Computed values

Within optB88-vdW, Ca substituting for Rb in RbI3 (Pnma) (1 in 8) (remark: doubtful: it includes the strain energy of another functional's geometry) is found to have a substitution energy of -0.52 eV.
Within SCAN+rVV10, a Pt_{Ti} center in tetragonal PbTiO3 (P4mm, #99) (1 of 6 replaced) (remark: doubtful: it includes the strain energy of another functional's geometry) is found to have a substitution energy of 8.55 eV.
P substituting for O (next to 2 Ru) in RuWO5 (Pmma) (1 in 20) was studied in PBEsol, where its substitution energy equals 4.32 eV.
Zn substituting for Mg (5-fold site) in Mg5Si3 (I4/mcm) (1 in 40) was studied in r2SCAN (remark: doubtful: the cells may differ in a second way, such as a distortion that only some of them made, so their differences needn't come from the stated change), where its substitution energy equals 0.68 eV.
Within PBEsol, a Mg_{Ti} center (site 2 of 2) in D024 TiPt3 (1 of 12 replaced) is found to have a substitution energy of 0.40 eV.
A Zr_{Ti} center in Fe2TiO5 (C2/c, #15) (1 of 4 replaced) was studied in r2SCAN, where its substitution energy equals -0.70 eV.
Within HSE06, a Ta_{Cu} center in delafossite ScCuO2 (R-3m, #166) (1 of 7 replaced) (remark: doubtful: it includes the strain energy of another functional's geometry) is found to have a substitution energy of 1.89 eV.
Within SevenNet-l3i5 (machine-learned potential), a Zr_{Ti} center in TiNb6Ga (Amm2, #38) (1 of 4 replaced) is found to have a substitution energy of 0.16 eV.
Within PBEsol, an In_{Mg} center (next to 2 Au, 8 Mg and 2 Pd) in Mg8PdAu2 (Immm, #71) (1 of 32 replaced) is found to have a substitution energy of 0.07 eV.
Within HSE06, an As_{S} center (5-fold site) in Ba2SiO2S2 (P2_1/m, #11) (1 of 8 replaced) is found to have a substitution energy of 3.11 eV.
A Fe_{Ti} center in 1T-TiSe2 (P-3m1, #164) (1 of 9 replaced) was studied in PET-OMat-S (machine-learned potential) (remark: doubtful: it includes the strain energy of another functional's geometry), where its substitution energy equals 2.84 eV.
Zn substituting for Cd in CdF2 (P42/mnm) (1 in 8) was studied in vdW-DF2 (remark: doubtful: it includes the strain energy of another functional's geometry), where its substitution energy equals -0.43 eV.
A Fe_{Pt} center (site 5 of 5) in Pt5Se9Te (P1, #1) (1 of 10 replaced) was studied in PET-OMat-S (machine-learned potential) (remark: doubtful: it includes the strain energy of another functional's geometry), where its substitution energy equals 0.72 eV.
Within WC, Se substituting for S (site 1 of 3) in hexagonal Ga2S3 (P61) (1 in 18) (remark: doubtful: it includes the strain energy of another functional's geometry) is found to have a substitution energy of 0.28 eV.
As substituting for Se (site 2 of 3) in NiV2Se6 (C2/m) (1 in 18) was studied in PET-MAD-S 1.6 (machine-learned potential) (remark: doubtful: it includes the strain energy of another functional's geometry), where its substitution energy equals 0.98 eV.
An Al_{Ge} center in BaSrPtGe (R3m, #160) (1 of 7 replaced) was studied in mBEEF (remark: doubtful: it includes the strain energy of another functional's geometry), where its substitution energy equals 0.42 eV.
A W_{Sb} center in Li3SbS4 (I-42m, #121) (1 of 8 replaced) was studied in MACE-MPA-0 (machine-learned potential), where its substitution energy equals -1.10 eV.
A Cu_{Co} center in Mn2CoGa (F-43m, #216) (1 of 8 replaced) was studied in PET-OMat-S (machine-learned potential), where its substitution energy equals 0.64 eV.
A N_{B} center (site 4 of 4) in beta-B3Si (1 of 24 replaced) was studied in LDA (remark: doubtful: it includes the strain energy of another functional's geometry), where its substitution energy equals 2.55 eV.
Within HSE06, a Cu_{Pd} center in BaPdAg2In4 (R-3m, #166) (1 of 4 replaced) is found to have a substitution energy of 1.46 eV.
Within PBEsol, a Ge_{Nb} center in palmierite-type Ba3Nb2O8 (1 of 4 replaced) is found to have a substitution energy of 5.61 eV.
Within HSE06, a Si_{Ge} center in K3H2GeNO3 (P-1, #2) (1 of 4 replaced) is found to have a substitution energy of -3.35 eV.
An In_{Cr} center in Ba2ZrCrO6 (Fm-3m, #225) (1 of 4 replaced) was studied in r2SCAN+rVV10, where its substitution energy equals 2.44 eV.
Within r2SCAN+SOC, a Te_{P} center (9-fold site) in MgCo6P4 (P-6m2, #187) (1 of 12 replaced) (remark: doubtful: it includes the strain energy of another functional's geometry) is found to have a substitution energy of 3.75 eV.